compound; functional; remark; σ(U) over sites next to voids [eV]
low-density amorphous InGaZnO₄ (4.75 g/cm³) containing one interstitial O₂ molecule; DD-PBE0; "a learned potential made the glass; not checked against measurements, and a related check on crystals missed"; 0.30